- AgCu7S4 [Cm, monoclinic]: rVV10 (remark: doubtful: the cell and its end members may not have kept one structure) energy of mixing ΔE_mix (reference states: Cu2S and Ag2S, both in space group C2/m) 10.11 meV atom⁻¹